compound & case & method & remark & result \\
\hline
unsupported (011) nanosheet comprising 8 cationic layers of orthorhombic Pca21-Hf0.5Zr0.5O2 & polar axis c, Hf and Zr in alternate planes, with 1 × (O replaced by N on the positive face and H⁺ added on the negative face) per 37 Å² cell & HSE06 on r²SCAN+rVV10 geometries & not checked against measurements; sensitive to the arrangement of H; the k-mesh can miss a band edge & electron affinity from the bulk CBM at the positive polar surface 1.39 eV; electron affinity (EA) based on the bulk conduction band edge, on the face with negative polarisation charge 1.06 eV \\
a free-standing (011) film of 5 cation layers cut from antipolar orthorhombic (Pbca) HfO2 & indexed on a 10.0 × 5.2 × 5.0 Å cell, bare & r²SCAN+rVV10 & not checked against measurements; it may have no barrier to the lower form; only metastable; the k-mesh can miss a band edge & bulk-referenced electron affinity (average of the two surfaces) 2.17 eV \\
free-standing rutile (P42/mnm) TiO2(100) slab with 6 cation layers & 2×2 slab, coverage of 3 H2O per 54 Å² on each face & one-shot HSE06 on r²SCAN+rVV10 orbitals and geometries & not checked against measurements; sensitive to the arrangement of H; one-shot gaps come out too wide in this compound; the k-mesh can miss a band edge & bulk-referenced electron affinity (average of the two surfaces) 3.38 eV \\
unsupported (001) nanosheet comprising 4 cationic layers of orthorhombic Pca21-ZrO2 & polarization along the c axis, (1×2) surface cell, 1 O²⁻ added to the positive side and 1 removed from the negative side per 53 Å² & r²SCAN+rVV10 & not checked against measurements; it may have no barrier to the lower form; only metastable; the k-mesh can miss a band edge & electron affinity from the bulk CBM at the positive polar surface 2.67 eV; electron affinity (EA) based on the bulk conduction band edge, on the face with negative polarisation charge 3.54 eV \\
free-standing α-Ga2O3(01-12) slab (corundum, R-3c) with 8 cation layers & top and bottom surfaces each with 1 H2O added per 27 Å², Miller indices of the 5.0 × 5.0 × 13.4 Å cell & r²SCAN+rVV10 & not checked against measurements; sensitive to the arrangement of H; the k-mesh can miss a band edge & bulk-referenced electron affinity (average of the two surfaces) 3.57 eV \\